Compound; Symmetry; System; Functional; Remark; Result
TiPt2CoGe2; P-6m2; at 6 GPa; PET-OMat-S (machine-learned potential); -; mean atomic volume 14 Å³/atom
PbWF6; I4/m; -; DFT (LDA); doubtful: it includes the strain energy of another functional's geometry; formation enthalpy -2.4 eV/atom
monoclinic PtSe6Ti2; C2/m; under 6 GPa pressure; HSE06+D3(BJ); -; computed energy band gap 0.0 eV
rhombohedral Cl6HgMnNa2; R3; without spin polarization; DFT (r2SCAN); -; mean atomic volume 22 Å³/atom
orthorhombic C6H11NO2; Pna21; under 4 GPa pressure; HSE06+D3; doubtful: the cell isn't fully relaxed; mean atomic volume 7 Å³/atom
tetragonal AgAlO2; I-42d; -; MACE-MPA-0 (machine-learned potential); -; formation enthalpy -2.0 eV/atom
CsRb2MnO4; I-42m; at 1 GPa; hybrid DFT (HSE06); -; computed energy band gap 3.8 eV
monoclinic Cl4H2Si2; P21/c; -; HISS; doubtful; hole conductivity effective mass (directional harmonic mean) 6.120 m_e
rhombohedral BiO6Pb2Sc; R-3; uniaxial strain ∥ [0001]: +1.5%, transverse dimensions constant; mBJ; -; computed Eg^dir 2.090 eV
CaAu5Si2; Immm; +0.5% uniaxial strain along [010]; DFT-PBEsol; -; mean atomic volume 19 Å³/atom
tetragonal CdMg2Se5Zn2; I-4m2; constrained to the Mg2CdZn2S5 lattice; B3PW91; -; computed energy band gap 3.5 eV
rhombohedral Mg3O6Y2; R3m; -; hybrid DFT (HSE06); -; computed energy band gap 3.7 eV